Calculated properties

When SrCu₂Ga₂ (I4/mmm) is calculated with DFT-r2SCAN, the density is 6.20 g/cm³, the cohesive energy is 3.37 eV/atom and the states at Fermi level is 0.504 per eV per atom.

When LuOs₃B₂ (P6/mmm) is calculated with DFT-PBE, the density is 15.96 g/cm³, the energy above competing phases is 92 meV/atom, the cohesive energy is 7.30 eV/atom and the states at Fermi level is 0.46 per eV per atom.

We ran DFT-r2SCAN on Hg₃In₂Se₅I₂ (P1) and found that its electronic permittivity by r2SCAN is 7.37.

We ran rev-vdW-DF2 on chalcopyrite BeCN₂ and found that its volume is 6.2 Å³ per atom.

When BaInGa3 (I4mm) is calculated with DFT-r2SCAN, the phonon-limited resistivity at 300 K along the best direction is 20.67 μΩ cm, the ratio of the highest to the lowest resistivity by direction is 2.06, the phonon-limited resistivity at 77 K by Ziman's formula in r2SCAN is 5.03 μΩ cm, the rise of the phonon-limited resistivity with temperature at 300 K in r2SCAN is 0.347 % per K, the Drude lifetime of the electrons at 300 K in r2SCAN is 8.1 fs and the plasma energy in r2SCAN is 4.92 eV.

When Ge2BrCl3 (P21/m) is calculated with optB86b-vdW, the formation energy is -0.86 eV per atom.

We ran DFT-r2SCAN on Ho3TaO7 (C2221) and found that its electronic permittivity is 4.21, its lowest optical vibration at Γ is 71 cm⁻¹, its highest vibration at Γ, with the longitudinal shift is 900 cm⁻¹ and its mean frequency of the polar vibrations is 198 cm⁻¹.

When LaTh2 (R-3m) is calculated with DFT-r2SCAN, the density is 9.94 g/cm³, the energy above competing phases is 12 meV/atom, the cohesive energy is 5.26 eV/atom and the states at Fermi level is 1.25 per eV per atom.

When NaRe₃O₉ (P4/mmm) is calculated with DFT-r2SCAN, the volume is 12.4 Å³ per atom.

When Y₂CoIn₈ (P4/mmm) is calculated with DFT-r2SCAN, the volume is 22.9 Å³ per atom.

We ran an optimally tuned hybrid (PBE-based, with a spin-orbit correction) on KPt₃(CN)₇ (C2) and found that its calculated excess of the least direct gap over the band gap, by the optimally tuned hybrid is 0.00 eV.

We ran DFT (LDA) on Cs₂K₄Au₃S₂ (Immm) and found that its formation energy is -0.70 eV per atom.